Computed values

According to LDA (VWN), intermetallic Co6ZnGaSn4 [P6/mmm] has a net magnetization of 0.25 Bohr magnetons per atom. According to BLYP, lanthanum nickel oxide (LaNiO3) [R-3c] has a net magnetization of 0.06 Bohr magnetons per atom. According to r2SCAN+rVV10, Fe3Cu3Sb2As [P-6] (remark: not the ground state) has a net magnetization of 1.01 Bohr magnetons per atom. At the TASK level, intermetallic Y3Fe2Hg [P4/mmm] (remark: not the ground state) shows a net magnetization of 0.64 Bohr magnetons per atom. According to GGA-PBEsol, VPd2Al [Fm-3m] (remark: not the ground state) has a net magnetization of 0.45 Bohr magnetons per atom. According to r2SCAN+SOC, intermetallic VRh2Ga [Fm-3m] has a net magnetization of 0.49 Bohr magnetons per atom. At the AM05 level, intermetallic Sc2ZrTiAg8 [I4/mmm] shows a net magnetization of 0.09 Bohr magnetons per atom. At the SCAN+rVV10 level, AuO2F6 [P-1] (under 1 GPa pressure) shows a net magnetization of 0.11 Bohr magnetons per atom.